Computed values

We ran PBEsol on a (1 1 0)-oriented surface of InNiSb (F-43m) (10.9 Å film) and found that its surface energy is 0.74 J/m2.

When a (1 0 1)-oriented surface of Hg2SiTe4 (I-42m) (5.6 Å film) is calculated with r²SCAN, the surface energy is 0.12 J/m2.

When a (0 1 0)-oriented surface of Ba2Ir2BGe2 (C2/m) (10.7 Å film) is calculated with HSE06 (remark: doubtful: it includes the strain energy of another functional's geometry), the surface energy is 1.13 J/m2.

We ran HSE06 on a (11-20)-oriented surface of magnesium hexafluorostannate (R-3) (8.0 Å film) and found that its surface energy is 0.73 J/m2.

When a (10-10)-oriented surface of MnFeSi (P-62m) (16.4 Å film) is calculated with r²SCAN, the surface energy is 2.28 J/m2.

We ran r²SCAN+D3(BJ) on the (100) surface of Cd3Hg2S4Te (Imm2) (8.5 Å film) and found that its surface energy is 0.43 J/m2.

When the (110) surface of Hf2PdCu (P4/mmm) (6.9 Å film) is calculated with r²SCAN+SOC (remark: doubtful: it includes the strain energy of another functional's geometry), the surface energy is 1.83 J/m2.

When a (1 1 0)-oriented surface of Co2PtNi2Al5 (P4/mmm) (6.0 Å film) is calculated with r²SCAN, the surface energy is 1.98 J/m2.

When a (1 0 0)-oriented surface of YRhAu2 (I-4m2) (12.5 Å film) is calculated with PBEsol, the surface energy is 1.52 J/m2.

When a (0 1 0)-oriented surface of Ag2GeS3 (Cc) (12.1 Å film) is calculated with HSEsol (remark: doubtful: it includes the strain energy of another functional's geometry), the surface energy is 0.40 J/m2.

We ran PBEsol on a (0 0 1)-oriented surface of bismuth oxysulfide (Pnnm) (9.5 Å film) and found that its surface energy is 0.75 J/m2.

We ran HISS on the (100) surface of Ca2Cu3O5 (Cmmm) (3.8 Å film) (remark: doubtful: it includes the strain energy of another functional's geometry) and found that its surface energy is 1.16 J/m2.